DFT results

When substitutional gallium on the silicon site (9-fold site) in ScRh₃Si₇ [R3̄c] (sublattice concentration 1/28) is calculated with HSE06, the density of states N(E) averaged over approximately E_F ± 0.4 eV is 0.062 states/eV per atom.
When the neutral nitrogen interstitial in RuPtO₄ [P2₁/c] (24-atom supercell, elemental reference states) is calculated with PBEsol, the E_form is 3.23 eV.
When the (11-20) surface of Y2CuAl3 [P3m1] (4.4 Å film) is calculated with PBEsol, the density of states N(E) averaged over approximately E_F ± 0.2 eV is 0.892 states/eV per atom.
When NbRh [P4/mmm] is calculated with HSE06, the density of states N(E) averaged over approximately E_F ± 0.4 eV is 0.686 states/eV per atom.